First-principles data

monoclinic AsPTe₃ in #12 / HSE06+D3(BJ) / formation energy: 0.1 eV/atom
monoclinic AlCu₁₁ in #12 / PET-OMat-S (machine-learned potential) / formation energy: -0.1 eV/atom
Ba3PbO4 in Amm2 / SCAN / formation energy: -2.5 eV/atom
orthorhombic MoIrSi in #62 / PET-OMat-S (machine-learned potential) / formation energy: -0.5 eV/atom
Ti5Cu3Ga2 in P3m1 / DFT-LDA (remark: doubtful: it includes the strain energy of another functional's geometry) / formation energy: 0.0 eV/atom
ZrTaVMoS8 in Pmm2 / HSE06+D3(BJ) / formation energy: -1.2 eV/atom
monoclinic Sc₂BiSbS₆ in #8 / rVV10 / formation energy: -1.2 eV/atom
Hf3Zr3Ru4Ir2 in P4/mmm / HSE06 hybrid DFT / formation energy: -0.9 eV/atom
trigonal Pt₃Ni₄Ge₄ in #156 / DFT (PBEsol) / formation energy: -0.3 eV/atom
orthorhombic Hf₂ZnC in #63 / PET-OMAD-S (machine-learned potential) / formation energy: -0.7 eV/atom
cubic Sc₄Po₃Te in #221 / r2SCAN meta-GGA / formation energy: -1.0 eV/atom
α-PbO in P4/nmm / r²SCAN+rVV10 / formation energy: -1.3 eV/atom [experiment: formation enthalpy -219 kJ/mol (α, tetragonal)]
monoclinic Te₄As₃PS₂ in #8 / rVV10 (remark: doubtful: the reference from which the result counts may be unsound) / formation energy: 0.0 eV/atom
hexagonal Zr₆RuSi₂ in #189 / SevenNet-l3i5 (machine-learned potential) / formation energy: -0.6 eV/atom
cubic Mg₂Ru₂O₇ in #227 / SevenNet-0 (machine-learned potential) / formation energy: -1.5 eV/atom
orthorhombic Y₃Ni₄Ge₄ in #71 / r2SCAN meta-GGA / formation energy: -0.8 eV/atom